DFT results

## bare Cu(111) slab, surface Cu atom (bonded to 9 Cu, and to Sb of the adsorbate; level with the adsorbate-free surface's top heavy atom) beside reacted SbH3 (split into H2Sb (on Cu) and H (on Cu)), coverage = 1.14/nm2
r2SCAN on r2SCAN+rVV10 geometries results
remark: other products may be lower
Bader effective charge of copper in the ground state: -0.08 e
Bader charge of Cu with the core hole (hole charge included): 0.43 e